| Crystal | Symmetry | System | Functional | Remark | Surface energy γ [J/m²] |
|---|---|---|---|---|---|
| Ni4ZnAl3 | P4/mmm | (110) surface, 8.1 Å film | AM05 | doubtful: it includes the strain energy of another functional's geometry | 2.07 |
| Pb3S2Se(1 0 0) slab | Immm | 8.4 Å thick film | LDA | doubtful: it includes the strain energy of another functional's geometry | 0.47 |
| Al2Ga3P2Sb3(0 1 0) slab | Cm | 4.1 Å thick film | PBEsol+D3(BJ) | doubtful: it includes the strain energy of another functional's geometry | 0.82 |
| Cu2I3Rb(0 0 1) slab | Pnma | 16.6 Å thick film | SevenNet-l3i5 (machine-learned potential) | - | 0.04 |
| RbNiBr3 (rubidium nickel tribromide) | P6_3/mmc | (10-10) face, 18.8 Å thick film | HSE06 | not the ground state | 0.08 |
| BaGd2PdO5 | P4/mbm | (101) surface, 8.7 Å film | r²SCAN | - | 1.30 |
| TiNi4Al5 | P4/mmm | (110) surface, 8.0 Å film | MEAM (force field) | - | 1.58 |
| Ca3Sn(0001) slab | P6_3/mmc | 8.3 Å thick film | PET-MAD-S 1.6 (machine-learned potential) | - | 0.71 |